First-principles data

TaNb3N5 (space group Cm) was studied in MS1 (remark: doubtful: it includes the strain energy of another functional's geometry), where its mixing energy relative to Ta4N5 and Nb4N5 in the I4/m structure equals -7.286 meV per atom.

monoclinic Ta2Nb2N5 (space group Cm, no. 8) was studied in MS1 (remark: doubtful: it includes the strain energy of another functional's geometry), where its mixing energy relative to Ta4N5 and Nb4N5 in the I4/m structure equals -10.85 meV per atom.